First-principles data

Mg on Ga's site in Cu3Ga3Te4Se2 (space group C2) (site 4c at 0.04 0.5 0.79) was studied in r²SCAN+rVV10 with HSE06 band edges, where its (0/-) thermodynamic transition level above the valence band edge equals 0.03 eV and its (0/-) thermodynamic transition level below the conduction band edge equals 1.28 eV.
Within HSE06 hybrid DFT, vanadium replacing aluminum in tetragonal Al2GeSe (space group #122) is found to have a (0/-) thermodynamic transition level above the valence band edge of 1.39 eV and a (0/-) thermodynamic transition level below the conduction band edge of 0.42 eV.